Compound  Space group  Case  Method  Remark  Result
corundum (alumina)  -  Mn substituting for Al, charge -1, spin 5/2, about C3 symmetry, nucleus: O with 3 Al at 1.81 to 1.93 Å and 1 Mn at 2.21 Å, 2.21 Å from the atom with the most spin, mean of 3 alike  r2SCAN on HSE06 geometries  -  ¹⁷O quadrupolar coupling constant C_Q 2.54 MHz; atomic spin population (Voronoi partitioning) 0.055 electrons
ordered Hf₀.₅Zr₀.₅O₂  Pc  N substituting for O paired with Sc substituting for Hf, polar orthorhombic phase, Hf and Zr in alternate (001) planes, charge +1, spin 1/2, on the O site with 2 Hf and 1 Zr at a mean 2.11 Å, about C1 symmetry, nucleus: O with 2 Hf at 2.12 to 2.29 Å and 2 Zr at 2.16 to 2.19 Å, 2.52 Å from the atom with the most spin  r2SCAN on HSE06 geometries  -  ¹⁷O quadrupolar coupling constant C_Q -1.53 MHz; atomic spin population (Voronoi partitioning) 0.016 electrons
baddeleyite-type hafnium oxide  -  F substituting for O paired with Mg substituting for Hf, charge 0, spin 1/2, on the O site with 3 Hf at a mean 2.08 Å, about C1 symmetry, nucleus: O with 2 Hf at 2.00 to 2.01 Å and 1 Mg at 2.13 Å, 2.72 Å from the atom with the most spin  r2SCAN on HSE06 geometries  this charge is never the stable one  ¹⁷O quadrupolar coupling constant C_Q 1.36 MHz; atomic spin population (Voronoi partitioning) 0.061 electrons
magnesium oxide  Fm3̄m  F substituting for O paired with a vacant Mg site, charge +2, spin 3/2, about C2v symmetry, nucleus: O with 5 Mg at 2.13 to 2.25 Å, 2.96 Å from the atom with the most spin  r2SCAN on HSE06 geometries  HSE06, which gave the structure, may spread the hole too far  ¹⁷O quadrupolar coupling constant C_Q -10.6 MHz; atomic spin population (Voronoi partitioning) 0.620 electrons
bixbyite indium oxide  Ia3̄  Mg substituting for In paired with Si substituting for In, charge +1, spin 1/2, on the In site with 6 O at a mean 2.18 Å and the In site with 6 O at a mean 2.19 Å, about C1 symmetry, nucleus: O with 1 Mg at 2.13 Å and 2 In at 2.13 to 2.24 Å, with the most spin  r2SCAN on HSE06 geometries  a lower, rearranged state exists  ¹⁷O quadrupolar coupling constant C_Q -12.2 MHz; atomic spin population (Voronoi partitioning) 0.790 electrons
rutile TiO2  P42/mnm  Mo on Ti's site, charge +1, spin 1/2, about Cs symmetry, nucleus: O with 2 Ti at 1.95 to 2.01 Å and 1 Mo at 1.98 Å, 1.98 Å from the atom with the most spin, mean of 2 alike  r2SCAN on HSE06 geometries  its structure isn't quite that of the measured centre  ¹⁷O quadrupolar coupling constant C_Q -1.58 MHz; atomic spin population (Voronoi partitioning) 0.039 electrons
monoclinic zirconia  -  C substituting for O paired with Nb substituting for Zr, charge -2, spin 1/2, on the O site with 4 Zr at a mean 2.21 Å, about C1 symmetry, nucleus: O with 2 Zr at 2.05 to 2.12 Å and 1 Nb at 2.10 Å, 2.1 Å from the atom with the most spin  r2SCAN on HSE06 geometries  -  ¹⁷O quadrupolar coupling constant C_Q -1.43 MHz; atomic spin population (Voronoi partitioning) 0.032 electrons
β-Ga2O3  C2/m  Zr on Ga's site next to interstitial O, charge 0, spin 1/2, on the Ga site with 6 O at a mean 2.00 Å, about C1 symmetry, nucleus: O with 2 Ga at 1.86 to 1.92 Å, 1 O at 2.05 Å and 1 Zr at 2.06 Å, 2.05 Å from the atom with the most spin  r2SCAN on HSE06 geometries  this charge is never the stable one  ¹⁷O quadrupolar coupling constant C_Q -2.37 MHz; atomic spin population (Voronoi partitioning) 0.263 electrons
wurtzite zinc oxide  P6₃mc  Cu substituting for Zn paired with S substituting for O, charge 0, spin 1/2, about Cs symmetry, nucleus: O with 4 Zn at 1.98 to 1.99 Å, 2.85 Å from the atom with the most spin  r2SCAN on HSE06 geometries  -  ¹⁷O quadrupolar coupling constant C_Q 0.43 MHz; atomic spin population (Voronoi partitioning) 0.008 electrons
IGZO  P2/m  W substituting for In paired with a vacant In site, Ga and Zn ordered in rows, charge -1, spin 1/2, on the In site with 6 O at a mean 2.19 Å and the In site with 6 O at a mean 2.19 Å, about C1 symmetry, nucleus: O with 1 W at 2.03 Å, 1 Zn at 2.03 Å and 2 In at 2.21 to 2.22 Å, 2.03 Å from the atom with the most spin  r2SCAN on HSE06 geometries  sensitive to the k-mesh  ¹⁷O quadrupolar coupling constant C_Q 0.92 MHz; atomic spin population (Voronoi partitioning) 0.042 electrons
zinc blende indium phosphide  F4̄3m  N substituting for P paired with O substituting for P, charge 0, spin 1/2, about Cs symmetry, nucleus: O with 3 In at 2.19 to 2.20 Å, part of the defect, 3.15 Å from the atom with the most spin  r2SCAN on HSE06 geometries  -  ¹⁷O quadrupolar coupling constant C_Q 5.41 MHz; atomic spin population (Voronoi partitioning) 0.076 electrons
rutile germanium dioxide  -  Sc substituting for Ge, charge 0, spin 1/2, about Cs symmetry, nucleus: O with 2 Ge at 1.82 to 1.84 Å and 1 Sc at 2.02 Å, 2.86 Å from the atom with the most spin, mean of 2 alike  PBEsol on HSE06 geometries  the sign means little, as η is near 1  ¹⁷O quadrupolar coupling constant C_Q 5.34 MHz
zircon-type ZrSiO₄  -  La substituting for Zr paired with N substituting for O, charge 0, spin 1, about Cs symmetry, nucleus: O with 1 Si at 1.58 Å, 1 Zr at 2.15 Å and 1 La at 2.47 Å, 2.67 Å from the atom with the most spin  r2SCAN on HSE06 geometries  the ground state is unsure  ¹⁷O quadrupolar coupling constant C_Q -3.13 MHz; atomic spin population (Voronoi partitioning) 0.036 electrons
tetragonal SrTiO3  I4/mcm  Ru on Ti's site, charge -1, spin 1/2, about C4h symmetry, nucleus: O with 2 Ti at 1.94 to 1.98 Å and 2 Sr at 2.66 to 2.69 Å, 4.26 Å from the atom with the most spin, mean of 4 alike  r2SCAN on HSE06 geometries  some of the distortion may be the host's own  ¹⁷O quadrupolar coupling constant C_Q -0.92 MHz; atomic spin population (Voronoi partitioning) 0.004 electrons
hexagonal La2O3  P-3m1  vacancy of O, charge -2, spin 1, on the O site with 4 La at a mean 2.39 Å, about C3v symmetry, nucleus: O with 4 La at 2.35 to 2.48 Å, 8.49 Å from the atom with the most spin  r2SCAN on HSE06 geometries  -  ¹⁷O quadrupolar coupling constant C_Q -0.50 MHz; atomic spin population (Voronoi partitioning) -0.003 electrons